Simulation summary

[LAK] Sn₂Ge₃STe₄ (Cm, monoclinic), Li-on-Ge substitution (6-fold site), site fraction 1/9 (remark: doubtful: it includes the strain energy of another functional's geometry): substitution energy E_sub = -1.56 eV
[MACE-MPA-0 (machine-learned potential)] TiCu2Ga (Fm-3m), Zn substituting for Cu, 1 in 16: substitution energy E_sub = 0.38 eV